## NiAuSn2 [Pmmn, #59], (001)-oriented surface, 9.0 Å film
hybrid DFT (HSE06) results
computed energy gap: 0.00 eV

## ordered Na0.5Li0.5BeP [P-3m1, #164]
HSEsol results
computed energy gap: 2.19 eV